First-principles data

trigonal LaIrBr (P-3m1, trigonal), (0001) facet, slab: large by r2SCAN => adsorption energy of H by r2SCAN 0.17 eV, adsorption energy of CO by r2SCAN -0.03 eV, adsorption energy of H less that of CO by r2SCAN 0.20 eV
orthorhombic SnGe2S6 (Fdd2, orthorhombic) by r2SCAN+rVV10 => energy of formation -0.4 eV/atom
tetragonal NdBi2CuO4Cl2 (I-4m2, tetragonal) by HSE06 => energy of formation -1.7 eV/atom
hexagonal CaRh2Zn3 (P6/mmm, hexagonal) by PBEsol => density 7.39 g/cm³, energy above competing phases 33 meV/atom, states at Fermi level 0.40 per eV per atom
Sc2AsP (P4/nmm) by r2SCAN => energy of formation -1.6 eV/atom
SrAl2Te4 (Fddd), (211) surface by r2SCAN+rVV10 => surface energy 0.5 J/m2
K4Nb9O16 (Fmm2) by LDA => density 5.46 g/cm³, energy above competing phases 53 meV/atom, states at Fermi level 0.25 per eV per atom
tetragonal HfOS (P4/nmm, tetragonal) by r2SCAN+rVV10 => energy of formation -2.8 eV/atom